Simulation summary

aqueous conversion of [Sn(HSO4)(SO4)(OH)(H2O)3] (octahedral, singlet, ligand bound by 2 sulfuryl O, protonated at sulfuryl O) to [Sn(SO4)2(H2O)4] (octahedral, singlet, ligand bound by 2 sulfuryl O), balanced by liquid water; ligand, in any protonation state: sulfate / PBE0-D3(BJ)/SMD//B3LYP-D4 with no outer waters (remark: not checked against measurements) / standard Gibbs energy change at 25 °C: 5.5 kJ/mol
the aqueous conversion of [TeO(C3H2O4)(OH)4]²⁻ (octahedral, singlet, ligand bound by 1 carboxyl O) to [TeO2(C3H2O4)(OH)2]²⁻ (octahedral, singlet, ligand bound by 2 carboxyl O), balanced by liquid water; ligand, in any protonation state: malonate / LC-ωPBE-D3(BJ)/SMD//B3LYP-D4 with no outer waters (remark: not checked against measurements) / standard Gibbs energy change at 25 °C: 16.6 kJ/mol